Sc<sub>2</sub>RhIrGa<sub>4</sub> (Amm2) by r²SCAN -> average Bader charge of Sc 1.62 e, average Bader charge of Rh -1.37 e, average Bader charge of Ir -1.75 e, average Bader charge of Ga -0.03 e
BaPdPtBi<sub>2</sub> (P2<sub>1</sub>/m) by r2SCAN+rVV10 -> Ba 5d PDOS at E<sub>F</sub> (states/eV/Ba atom) 0.46, Pd 4d PDOS at E<sub>F</sub> (states/eV/Pd atom) 0.20, Pt 5d PDOS at E<sub>F</sub> (states/eV/Pt atom) 0.42, Bi 6s PDOS at E<sub>F</sub> (states/eV/Bi atom) 0.038, Bi 6p PDOS at E<sub>F</sub> (states/eV/Bi atom) 0.50
LaTaSi<sub>3</sub> (P6<sub>3</sub>/mmc) by r²SCAN -> mean interband ε″ (800–2500 nm) 20
TeSe<sub>3</sub>O (P1) by r2SCAN+rVV10 -> effective electron mass along a direction 5° from [010] 0.77 m0, electron effective mass at 21° from the a axis 1.7 m0, m<sub>e</sub>* (13° from [101]) 2.8 m0
LiAgF<sub>2</sub> (C2/m) by r2SCAN with spin–orbit coupling -> SOC-induced valence-band spin splitting 0.00 meV, valence-band spin-splitting coefficient α 0.00 eV Å, spin-splitting energy ΔE (CB) 0.00 meV, linear spin-splitting coefficient of the conduction band 0.00 eV Å
SrPb2NpO6 (R3) by r2SCAN+U -> absolute difference between majority- and minority-spin VBM energies 0.03 eV, fully spin-polarised energy range at the bottom of the conduction band 0.14 eV
SrMg<sub>6</sub>Ag<sub>4</sub> (P-6m2) by r²SCAN -> cell volume per atom 22.1 Å³/atom
SrPdCuSi2 (I-4m2) by r²SCAN -> unscreened Drude plasma energy 5.52 eV, lowest principal unscreened plasma frequency 5.16 eV, energy of the lowest plasmon mode 2.74 eV, transparency window width above the plasmon energy 0.00 eV, −Re(ε)/Im(ε) at a wavelength of 633 nm 0.68, solar energy absorption of an opaque layer 40 %
CsC<sub>2</sub>N<sub>2</sub>I<sub>3</sub> (Pmmn) by r2SCAN+rVV10 -> Cs 5p orbital occupancy per atom 6.0, occupied Cs 5p band center relative to the valence band maximum -6.76 eV, C 2p orbital occupancy per atom 2.3, occupied C 2p band center relative to the valence band maximum -3.75 eV, N 2p orbital occupancy per atom 3.5, occupied N 2p band center relative to the valence band maximum -3.33 eV
Mg2Rh3In (P4/mmm) by r²SCAN -> unscreened Drude plasma energy 5.92 eV, lowest principal unscreened plasma frequency 5.47 eV, energy of the lowest plasmon mode 15.43 eV, −Re(ε)/Im(ε) at a wavelength of 633 nm 0.25, solar energy absorption of an opaque layer 38 %, luminous transmittance of a 10 nm thick film 30 %
CaRu2P2 (I4/mmm) by r²SCAN -> interband ε<sub>2</sub> at 3 eV 12, interband ε<sub>2</sub> at 5 eV 11
CsAsTeO6 (P312) by r2SCAN with spin–orbit coupling -> SOC-induced valence-band spin splitting 1 meV, spin-splitting energy ΔE (CB) 0.00 meV
C18H30N4O8S2 (P-1) by r2SCAN+rVV10 -> electron effective mass at 2° from the a axis 1.3 m0, electron m* at 4° relative to the c axis 4.5 m0
Y<sub>2</sub>Zn<sub>7</sub>In (P-4m2) by r²SCAN -> interband ε<sub>2</sub> at 3 eV 14, interband ε<sub>2</sub> at 5 eV 6.5
Rb<sub>3</sub>Hg<sub>2</sub>ZnF<sub>9</sub> (P-3m1) by r²SCAN -> calculated bandgap energy 1.82 eV
Y3Ni6Zn5 (Immm) by r²SCAN -> worst-axis resistivity scaling figure of merit ρ<sub>0</sub> × λ 19.0 ×10⁻¹⁶ Ω m²